* Ni$_2$SnSb(100) surface (Pmmn, no. 59), 11.9 Å thick layer: LDA calculated band gap 0.00 eV
* HfZrNb$_2$N$_4$ (P3m1, no. 156): r2SCAN density of states within about 0.4 eV of the Fermi energy 0.258 states/eV per atom
* Ag$_2$ZnGeSe$_4$ (I-4, no. 82), As$_{Se}$ defect, substitution level 1/16: PBEsol substitutional energy 1.27 eV
* K2NiF4-type Ca$_2$SiO$_4$ (I4/mmm, no. 139), Sn$_{Ca}$ defect, substitution level 1/10: PBEsol substitutional energy 5.11 eV
* Ti6ZnBi (Pm-3): PBEsol density of states within about 0.4 eV of the Fermi energy 1.373 states/eV per atom
* InGa6P3Sb4 (Cm), neutral P-on-Ga antisite (site 3 of 6), 42-atom cell, from the pure elements: optPBE-vdW (remark: doubtful: it includes the strain energy of another functional's geometry) energy of formation 1.90 eV
* RaSb$_2$O$_6$(10-11) surface (P-31m, no. 162), 11.0 Å thick layer: r2SCAN (remark: doubtful: the cell isn't fully relaxed) ionization potential 6.97 eV
* chalcopyrite CuAlSe$_2$, Hg$_{Al}$ defect, substitution level 1/8: r2SCAN substitutional energy 2.33 eV
* In3Ga2P2Sb3 (R3m), (11-20) surface, 4.3 Å film: r2SCAN γ$_{surf}$ 0.36 J m⁻²
* Al$_2$NP(110) surface (Pmc2$_1$, no. 26), 9.0 Å thick layer: r2SCAN calculated band gap 2.23 eV
* Ti$_2$ZnSn (I4/mmm, no. 139): r²SCAN+D3(BJ) calculated band gap 0.00 eV
* GaAl2N2P (P3m1), C substituting for N (site 1 of 4), 25% C: PBEsol density of states within about 0.4 eV of the Fermi energy 0.137 states/eV per atom
* Hf2GaAl3 (R-3m), neutral Hf-on-Ga antisite, 24-atom cell: PBEsol density of states within about 0.4 eV of the Fermi energy 0.487 states/eV per atom
* γ-Nb4N3 (I4/mmm), Re substituting for Nb (5-fold site), 1 in 20: PBEsol density of states within about 0.4 eV of the Fermi energy 0.388 states/eV per atom
* Ba4GaO (Pmn21), (100) surface, 10.6 Å film: r2SCAN average nearest-neighbour interatomic distance 2.708 Å, slab thickness between the outermost nuclei 9.119 Å, min. internuclear distance 2.393 Å
* La3NTeSe (P21/m), (010) surface, 6.3 Å film: r2SCAN density of states within about 0.2 eV of the Fermi energy 0.743 states/eV per atom